DFT results

Compound & Symmetry & System & Theory & Remark & Result \\
\hline
Pb3Cd2Se5 & No. 166 & - & HSE06 hybrid DFT & - & computed bandgap 0.89 eV \\
CoPtBr6 & No. 12 & ↑↓↑↓ spin stacking of (010) planes & HSE06 hybrid DFT & - & magnetic moment 0.00 Bohr magnetons per atom \\
GeP2 & Pa-3 & - & N12-SX & - & computed bandgap 0.00 eV \\
cubic perovskite BaNbO3 & - & - & HSE06 hybrid DFT & - & computed bandgap 0.00 eV \\
Y4Li2InGa & No. 166 & - & GGA-PBEsol & - & volume 23.8 Å³/atom \\
TiTa7 & P4/mmm & +2% uniaxial strain along [001], other dimensions held & MS-PBEl & - & computed bandgap 0.00 eV \\
hexagonal WO3 & P6/mmm & +2.25% shear strain between [1-100] and [0001] & HSE06 hybrid DFT & doubtful & hole effective mass mh* harmonically averaged over directions 1.738 mₑ \\
ZnSiSb2 & Pna21 & - & r2SCAN meta-GGA & - & volume 27.6 Å³/atom \\